Computed values

formula, space group, system, theory, result
La3Zn2Al, -, "(110) slab, t ≈ 13 Å, outermost Al atoms replaced with In", GGA-PBEsol, average nearest-neighbour interatomic distance 3.133 Å; thickness excluding van der Waals radii 10.44 Å; distance from a substituted site to the nearest host atom in the film 3.277 Å
(110) RuPdGa2 surface, "P4/mmm, #123", slab thickness = 4.3 Å, r²SCAN, average nearest-neighbour interatomic distance 2.596 Å; slab thickness d between the centres of the outermost atoms 2.249 Å; shortest nearest-neighbor distance 2.577 Å
(11-20) SrPuO4 surface, "R-3m, #166", slab thickness = 3.9 Å, GGA-PBEsol, average nearest-neighbour interatomic distance 2.062 Å; slab thickness d between the centres of the outermost atoms 2.456 Å; shortest nearest-neighbor distance 1.914 Å
(101) TiBi2 surface, "I4/mcm, #140", slab thickness = 6.7 Å, r²SCAN, average nearest-neighbour interatomic distance 2.817 Å; slab thickness d between the centres of the outermost atoms 5.267 Å; shortest nearest-neighbor distance 2.681 Å
RhPoBr, "C2/m, #12", "two-dimensional (2D) nanosheet, 2 monolayers", HSE06+D3, average nearest-neighbour interatomic distance 2.631 Å; thickness excluding van der Waals radii 8.975 Å; average interlayer spacing 6.063 Å
(11-20) AlB2-type CrB2 surface, -, slab thickness = 4.4 Å, GGA-PBEsol, average nearest-neighbour interatomic distance 1.867 Å; slab thickness d between the centres of the outermost atoms 3.068 Å; shortest nearest-neighbor distance 1.703 Å
(100) MgBeSn2As4 surface, "I-4, #82", slab thickness = 5.8 Å, HSE06, average nearest-neighbour interatomic distance 2.371 Å; slab thickness d between the centres of the outermost atoms 5.041 Å; shortest nearest-neighbor distance 2.150 Å
(010) ZrNbNiP surface, "P2_1/m, #11", slab thickness = 5.3 Å, r²SCAN, average nearest-neighbour interatomic distance 2.392 Å; slab thickness d between the centres of the outermost atoms 3.796 Å; shortest nearest-neighbor distance 2.234 Å
Ba2Pd6SiAs, R-3m, "(10-10) surface, 7.7 Å film", r²SCAN, average nearest-neighbour interatomic distance 2.538 Å; slab thickness d between the centres of the outermost atoms 6.935 Å; shortest nearest-neighbor distance 2.339 Å
(100) CaGa4 surface, "I4/mmm, #139", slab thickness = 10.8 Å, r²SCAN, average nearest-neighbour interatomic distance 2.689 Å; slab thickness d between the centres of the outermost atoms 8.962 Å; shortest nearest-neighbor distance 2.446 Å
(001) AlP surface, "P4_2/mnm, #136", slab thickness = 15.6 Å, HSE06, average nearest-neighbour interatomic distance 2.332 Å; slab thickness d between the centres of the outermost atoms 13.93 Å; shortest nearest-neighbor distance 2.302 Å
(100) V3W3Mo2 surface, "Immm, #71", slab thickness = 4.6 Å, r²SCAN, average nearest-neighbour interatomic distance 2.453 Å; slab thickness d between the centres of the outermost atoms 3.316 Å; shortest nearest-neighbor distance 2.310 Å
(10-10) MnPdS2 surface, "R-3m, #166", slab thickness = 3.6 Å, GGA-PBEsol, average nearest-neighbour interatomic distance 2.182 Å; slab thickness d between the centres of the outermost atoms 3.758 Å; shortest nearest-neighbor distance 2.093 Å
(110) In2AlP3 surface, "Cmc2_1, #36", slab thickness = 11.9 Å, HSE06, average nearest-neighbour interatomic distance 2.428 Å; slab thickness d between the centres of the outermost atoms 11.58 Å; shortest nearest-neighbor distance 2.301 Å
(0001) Au3In3Sn surface, "R-3, #148", slab thickness = 11.3 Å, r²SCAN, average nearest-neighbour interatomic distance 2.779 Å; slab thickness d between the centres of the outermost atoms 9.310 Å; shortest nearest-neighbor distance 2.754 Å
(100) DyFe4Si2 surface, "P4_2/mnm, #136", slab thickness = 3.5 Å, GGA-PBEsol, average nearest-neighbour interatomic distance 2.272 Å; slab thickness d between the centres of the outermost atoms 3.017 Å; shortest nearest-neighbor distance 2.190 Å